First-principles data

PBEsol run on Hf4Co7Ge6 (space group Im-3m) finished: a = 7.739 angstrom, theoretical density = 11.19 g/cm³, mean nearest-neighbor separation = 2.479 angstrom, minimum first-shell coordination distance d_min of Co = 2.395 angstrom, maximum first-shell bond length around cobalt = 2.458 angstrom